DFT results

GeB2ZrS3O3 in P1 / r2SCAN+rVV10 / formation energy from the elements: -1.72 eV/atom
CdGa<sub>4</sub>Bi<sub>4</sub>Se in R3m, No. 160 / GGA-PBEsol / formation energy from the elements: -0.06 eV/atom
Pt<sub>5</sub>SnP in P4/mmm, No. 123 / WC (remark: doubtful: it includes the strain energy of another functional's geometry) / formation energy from the elements: -0.41 eV/atom
Ti4C3 in I4/mmm / RPA@r2SCAN / formation energy from the elements: -0.80 eV/atom